Calculated properties

Task: estimate the r2SCAN result for Na2Li(NH2)3 (#84).
Answer: incompressibility 28 GPa

Task: estimate the r2SCAN result for ordered Ta0.5Nb0.5Ir (#123).
Answer: DOS at the Fermi level 0.71 per eV per atom

Task: estimate the r2SCAN result for MgRhPtGa (#216).
Answer: plasma frequency 5.36 eV, root mean square (RMS) electron velocity on the Fermi surface 5.36 ×10⁵ m/s and product of electrical resistivity ρ and carrier mean free path λ 12.9 ×10⁻¹⁶ Ω m²

Task: estimate the r2SCAN result for Ba2AuSn2 (C2/m).
Answer: real part of the relative permittivity at 633 nm 5.6 and optical dielectric constant (imaginary part, 633 nm) 15

Q: What does r2SCAN give for Mg3Pt4Ge4 (#71)?
A: The imaginary dielectric function ε2 (interband only) at 3 eV is 11 and the imaginary dielectric function ε2 (interband only) at 5 eV is 7.2.

Task: estimate the r2SCAN result for Ba3Ag3Al8 (#71).
Answer: absorption cross section per unit volume of a small sphere in water from 400 to 700 nm 14 μm²/μm³ and absorption cross section per unit volume of a small sphere in water from 700 to 1350 nm 6.0 μm²/μm³

Q: What does r2SCAN shifted to the HSE06 gap give for NaLi3SiO4 (#88)?
A: The energy at which direct absorption first reaches 1 per micrometre is 7.18 eV, the calculated onset–gap separation (E_onset − E_gap) is 0.71 eV, the energy at which direct absorption first reaches 10 per micrometre is 7.58 eV, the direct absorption coefficient at 589 nm is 0.00 per μm and the ideal solar cell efficiency for a 0.5 μm thick absorber with direct absorption only is 0.0 %.

Task: estimate the r2SCAN result for PtSb (#11).
Answer: absorption cross section per unit volume of a small sphere in water from 400 to 700 nm 14 μm²/μm³ and absorption cross section per unit volume of a small sphere in water from 700 to 1350 nm 4.2 μm²/μm³

Q: What does r2SCAN give for TiV2B4 (#71) (remark: metallic, and in good metals electrons carry most of the heat)?
A: The κe (Wiedemann–Franz, 300 K) is 66 W/(m K), the Pugh's ratio B/G is 1.10, the longitudinal speed of sound is 10.8 km s⁻¹, the transverse speed of sound is 6.94 km s⁻¹, the average speed of sound is 7.63 km s⁻¹, the TD is 1101 K and the minimum lattice thermal conductivity κ_min is 3.2 W/(m K).

Task: estimate the r2SCAN+rVV10 shifted to the HSE06 gap result for C7H8CdN4O5S (P21).
Answer: RI at 589 nm (vibration direction 51° from a) 1.57, refractive index along the b axis at 589 nm 1.82 and refractive index (589 nm, 37° from c) 1.86

Q: What does r2SCAN+rVV10 give for Ce2Ga2IBr (P3m1)?
A: The formation enthalpy is -1.31 eV atom⁻¹.

Task: estimate the r2SCAN result for Ca2YMg6 (P6/mmm).
Answer: C11 74.1 GPa, C12 19.4 GPa, C13 15.9 GPa, C33 47.0 GPa and C44 14.7 GPa

Q: What does r2SCAN give for Hf2Ni4AlSi3 (#115)?
A: The hafnium 5d density of states at the Fermi energy per eV per hafnium atom is 0.69, the nickel 3d density of states at the Fermi energy per eV per nickel atom is 0.52, the aluminum 3p density of states at the Fermi energy per eV per aluminum atom is 0.17 and the silicon 3p density of states at the Fermi energy per eV per silicon atom is 0.26.

Q: What does r2SCAN give for CuAu-ordered GaAs0.5P0.5?
A: The abs(CQ) for As is 9.40 MHz, the max. NQR freq. (As) is 4.70 MHz, the electric field gradient Vzz at P is -0.53 ×10²¹ V/m² and the quadrupole asymmetry parameter for phosphorus is 0.00.

Task: estimate the r2SCAN+rVV10 result for Cs2LaPrSe4 (#10).
Answer: hole effective mass along [010] 0.71 m0, effective hole mass parallel to a 0.72 m0 and mh* (⊥ ab plane) 3.4 m0

Task: estimate the r2SCAN result for Cu2PtO5 (#15).
Answer: C44 82.6 GPa, C55 85.2 GPa, C66 62.1 GPa, C15 34.1 GPa, C25 -2.5 GPa and C35 -17.4 GPa